Compound	Symmetry	System	Method	Remark	Result	observed
Y3Zr2Sn2Sb	P4/nmm, no. 129	-	r²SCAN	-	compression modulus 72 GPa	-
Mg32OTe31	P-43m, no. 215	-	r2SCAN+rVV10	-	total magnetic moment per atom 0.00 Bohr magnetons per atom	-
Al(NH3)PO4	P3, no. 143	-	r2SCAN+D4	-	shear modulus μ 18 GPa; Young's modulus 45 GPa	-
K3NaSn2Se	Fd-3m	(331) surface	r2SCAN+rVV10	perhaps lowered by a distortion	surface energy 0.35 J m-2	-
Ba4CuNiTi2O12	C2/m, no. 12	-	r²SCAN	-	formation energy per atom -2.54 eV atom⁻¹	-
Nb9Ir26Zn9	C2/m	-	r²SCAN	-	ρ 16.50 g/cm3; energy above the lowest-energy combination of other phases 46 meV per atom; atomisation energy per atom 6.36 eV atom⁻¹; DOS at EF 0.25 per eV per atom	-
PtTa7Nb7WO40	Cm, no. 8	-	r2SCANh	-	mean atomic volume 17.6 A^3/atom	-
CaTa2O6	Pm-3	-	r2SCANh	-	calculated minimum direct band gap 3.82 eV; calculated band gap with SOC 3.69 eV; ρ 7.06 g/cm3; energy above the lowest-energy combination of other phases 89 meV per atom	CaTa2O6 (phase not stated): band gap = 4.0 eV
Mo2B	P63/mmc	-	r²SCAN	-	ρ 8.64 g/cm3; atomisation energy per atom 5.63 eV atom⁻¹; DOS at EF 0.675 per eV per atom	Mo2B (tetragonal, I4/mcm): density = 9.26 g/cm³
(10-12) Y5Ge3 surface	P63/mcm, no. 193	-	r2SCAN+rVV10	-	surface energy 1.32 J m-2	-
LuIr4B4	P2/c	(001) surface	r²SCAN	-	molecular CH4 adsorption energy (DFT, r2SCAN) -0.36 eV	-
WMoO6	P21/m	-	r2SCAN+rVV10	-	formation energy per atom -2.16 eV atom⁻¹	-